First-principles data

formula, system, method, remark, l = 0 component of the spin population in the atom's PAW augmentation sphere [electrons], on-site p spin magnetisation within the PAW radius [electrons]
a-InGaZnO₄ cooled at a rate of 3 × 10¹² K/s, "O atom (neighbours Ga at 1.88 Å (which has 4 O), Ga at 1.92 Å (3 O), Ga at 1.96 Å (5 O); 5.45 Å from the defect) at an O vacancy holding one H (charge 0; as H on metal; the missing O was bonded to 1 In and 2 Ga; nearest metals Ga at 1.8 Å, Ga at 2.2 Å, In at 2.4 Å, In at 3.2 Å and In at 3.7 Å)", r²SCAN, a learned potential made the glass; it may ionize in a larger cell; this form is never the stable one in HSE06, 0.010, 0.052